Crystal & Space group & Functional & Computed band gap in the presence of spin-orbit coupling [eV] \\
\hline
Ta$_4$N$_5$ & I4/m, No. 87 & r2SCAN & 0.00 \\